Task: estimate the PET-OMat-S (machine-learned potential) result for monoclinic SnSi11 [No. 5].
Answer: E_f 0.04 eV per atom